According to HSE06, the complex formed by Sr on the Hf site and Mg on the Hf site (SrHf–MgHf) in ordered Hf₀.₅Zr₀.₅O₂ (Pc, No. 7) (polar orthorhombic phase, Hf and Zr in alternate (001) planes, charge -1, spin 1/2, about C1 symmetry, nucleus: O with 2 Zr at 2.11 to 2.22 Å, 1 Hf at 2.18 Å, 1 Mg at 2.24 Å and 1 O at 2.40 Å, 3.14 Å from the atom with the most spin) (remark: this charge is never the stable one) has an isotropic ¹⁷O HFCC of -17.1 MHz, an anisotropic part b of the ¹⁷O hyperfine interaction (A∥ = a_iso + 2b) of -11.4 MHz, an atomic spin population (Voronoi partitioning) of 0.065 electrons, a net s-electron spin within the atom's projector augmented-wave sphere of 0.003 electrons and a p-orbital spin population in the atom's PAW sphere of 0.058 electrons. According to DD-r2SCAN, the complex formed by interstitial H and N on the O site (Hᵢ–N_O) in wurtzite ZnO (net spin moment: 1 μB for charge +1, 0 μB for charge 0, metastable defect configuration for charge +1) (remark: the carrier changes its orbital on the way; one vibration describes it poorly; such barriers missed their lab check, and real ones can be far lower) has a classical barrier for electron capture at charge state +1 (configuration-coordinate diagram) of 0.93 eV.